First-principles data

According to r2SCAN+rVV10, Cu₂ZnI₂Cl₄ in #3 has a calculated Kane energy EP of the lowest direct interband transition of 1.28 eV.
According to DFT (r2SCAN), Tl₂Sb in #189 has a mass per unit volume of 9.21 g/cc, an energy relative to competing phases of 38 meV/atom, a cohesive energy (E_coh) of 2.24 eV atom⁻¹ and a DOS at the Fermi level of 0.31 per eV per atom.
According to r2SCAN+rVV10, PbIF in #62 (remark: without LO-TO splitting) has a highest phonon wavenumber at q = 0 (without LO–TO splitting) of 274 cm-1.
According to r2SCAN+rVV10, ordered Cd₀.₅Zn₀.₅As₂ in #22 has a net spin moment of 0.0 μB/atom.
In the lab, K2PtCl6 (Fm-3m) shows a density of 3.499 g/cm³ (cubic, 297 K). According to r2SCAN+rVV10, antifluorite K2PtCl6 in Fm-3m has a mass per unit volume of 3.58 g/cc, an energy relative to competing phases of -145 meV/atom and a cohesive energy (E_coh) of 3.28 eV atom⁻¹.
According to hybrid DFT (HSE06), ZnBeGeS₄ in #82 has an E_form of -0.8 eV atom⁻¹.
At the DFT (r2SCAN) level, InBO₂ in #167 shows an E_form of -1.8 eV atom⁻¹.
According to PBEsol, at 300 K with vibrations, ordered Sr₀.₅Ca₀.₅Hg₃ in #187 has an atomic volume at 300 K with phonon contributions (PBEsol) of 25.39 Å^3/atom.